Calculated properties

mBEEF run on FePt5 in C2/m (remark: doubtful: the run may have ended in a false, metastable or unconverged electronic or spin state) finished: density of states within about 0.2 eV of the Fermi energy = 1.696 states/eV per atom
DFT (PBEsol) run on V6CrRu in Cmmm, pressurized to 5 GPa finished: density of states within about 0.2 eV of the Fermi energy = 1.023 states/eV per atom
DFT (PBEsol) run on Ta3Cr2Mo4 in P-3m1, under uniaxial strain of +2.25% in the [1-100] direction finished: density of states within about 0.2 eV of the Fermi energy = 0.585 states/eV per atom, elastic strain energy = 5.122 meV per atom, tension-positive uniaxial stress = 4.745 GPa
HSEsol run on Gd3Sn7 in Cmmm finished: density of states within about 0.2 eV of the Fermi energy = 0.319 states/eV per atom, spin polarisation near the Fermi level = -3.17 %, maximum local spin moment = 7.138 μ_B
r²SCAN+rVV10 run on ReNi4 in I4/m finished: density of states within about 0.2 eV of the Fermi energy = 0.630 states/eV per atom
hybrid DFT (HSE06) run on MnFe3Co3 in Fmm2 finished: density of states within about 0.2 eV of the Fermi energy = 0.282 states/eV per atom, spin polarisation near the Fermi level = -16.02 %, maximum local spin moment = 3.791 μ_B
LDA+SOC run on WAs in I4_1md finished: density of states within about 0.2 eV of the Fermi energy = 0.623 states/eV per atom, average vF = 4.009 10⁵ m/s
hybrid DFT (HSE06) run on LaAu4Cd3 in P4/mmm, lattice fixed to that of LaAu4Al3 finished: density of states within about 0.2 eV of the Fermi energy = 0.453 states/eV per atom
WC run on BaAg2 in P6/mmm finished: density of states within about 0.2 eV of the Fermi energy = 0.415 states/eV per atom, average vF = 5.664 10⁵ m/s
BEEF-vdW run on ZrFe2B4 in Immm, lattice fixed to that of TaFe2B4 finished: density of states within about 0.2 eV of the Fermi energy = 0.635 states/eV per atom, spin polarisation near the Fermi level = -63.24 %, maximum local spin moment = 1.177 μ_B
HSE12s run on TiPdGe in P-62m, under uniaxial strain of +2.4% in the [0001] direction finished: density of states within about 0.2 eV of the Fermi energy = 0.295 states/eV per atom, elastic strain energy = 3.535 meV per atom, tension-positive uniaxial stress = 3.009 GPa
hybrid DFT (HSE06) run on Cu3Si in Fm-3m finished: density of states within about 0.2 eV of the Fermi energy = 0.183 states/eV per atom, average vF = 13.43 10⁵ m/s, G_Hill = 32.37 GPa, Young's modulus E in the Hill approximation = 90.11 GPa, elastic constant C11 = 143.4 GPa, elastic constant C12 = 136.4 GPa
DFT (LDA) run on InBi (indium bismuthide) in P-6m2, under uniaxial strain of +1% in the [0001] direction (remark: doubtful: the k-mesh, or the interpolation on it, may be too coarse) finished: density of states within about 0.2 eV of the Fermi energy = 0.544 states/eV per atom
DFT (PBEsol) run on ordered Ti0.75Hf0.25C in Cmmm, (001) plane strained biaxially by -2% finished: density of states within about 0.2 eV of the Fermi energy = 0.149 states/eV per atom, elastic strain energy = 15.80 meV per atom, ⟨σ∥⟩ (tension positive) = -12.20 GPa
hybrid DFT (HSE06) run on Ti2PtCuAl2 in P-6m2, under uniaxial strain of -2.4% in the [1-100] direction finished: density of states within about 0.2 eV of the Fermi energy = 0.576 states/eV per atom, elastic strain energy = 6.180 meV per atom, tension-positive uniaxial stress = -5.463 GPa
LDA (VWN) run on 1T-vanadium disulfide in P-3m1 finished: density of states within about 0.2 eV of the Fermi energy = 0.731 states/eV per atom, average vF = 3.139 10⁵ m/s